MgZr2S4 [P2/m] by r2SCAN → formation energy from the elements -1.74 eV/atom
Na$_8$P$_2$S [C2/m] by r2SCAN shifted to the HSE06 gap → n(0) 2.39, high-frequency dielectric constant ε$_∞$ 5.73, index of refraction at 589 nm 2.69, optical birefringence (λ → ∞) 0.106, Δn(589 nm) 0.312, direct absorption onset at α = 1 μm⁻¹ 1.41 eV
CoIr$_2$ [C2/m] by r2SCAN → elastic stiffness C11 518 GPa, elastic stiffness C12 189 GPa, elastic stiffness C13 227 GPa, elastic stiffness C22 565 GPa, elastic stiffness C23 190 GPa, elastic stiffness C33 464 GPa
Mg2AgAu3 [C2/m] by r2SCAN → imaginary part of the interband dielectric function at 3 eV 7.4, imaginary part of the interband dielectric function at 5 eV 3.7
Ba3Sc2WO9 [P-3m1] by r2SCAN shifted to the HSE06 gap → ordinary refractive index at 589 nm 2.16, refractive index along the c axis at 589 nm 2.15
InAlCrF$_6$ [C2] by r2SCAN + SOC → MAE density 0.48 MJ/m³, magnetocrystalline energy 0.43 meV per magnetic atom, magnetic anisotropy field H$_K$ 3.7 T, hardness parameter κ 2.40, theoretical (BH)_max 21 kJ/m³, magnetization due to electron spin 0.32 T
Ba$_3$RhZn [Pmmn] by r2SCAN+rVV10 → mean imaginary part of the interband dielectric function from 800 to 2500 nm 25
NiPtSb$_4$ [P2/m] by r2SCAN → shortest Ni–Sb distance 2.53 Å, shortest Pt–Sb distance 2.68 Å